DFT results

## BaLa2InN [P4/mmm]
DFT-r2SCAN results
remark: doubtful
ħω_p,c: 2.369 eV
ρ0λ within the basal plane: 30.55 10⁻¹⁶ Ω m²

## Zr2InSn [P4/mmm]
DFT-r2SCAN results
remark: doubtful
ħω_p,c: 3.446 eV

## SrSc3Zn2 [P4/mmm]
DFT-PBEsol results
remark: doubtful
ħω_p,c: 2.129 eV

## YTi2 [R-3m]
DFT-r2SCAN results
remark: doubtful
ħω_p,c: 2.454 eV

## Cu₃Ag [I4/mmm]
DFT-PBEsol results
remark: doubtful
ħω_p,c: 9.010 eV

## SrMgZn2 [R3m]
DFT-PBEsol results
remark: doubtful
ħω_p,c: 3.730 eV

## ZrNbSe₄ [I-4m2], -1% uniaxial strain along [001]
DFT-PBEsol results
remark: doubtful
ħω_p,c: 2.477 eV